DFT results

MgCoPtSi2 in No. 38 (2 + 2 superlattice) was studied in GGA-PBEsol, where its near-Fermi-level density of states (DOS, window half-width ≈ 0.4 eV) equals 0.494 states/eV per atom. Ce2Se2BrCl in P-4m2 (1 + 1 superlattice) was studied in GGA-PBEsol, where its formation enthalpy equals -1.85 eV atom⁻¹.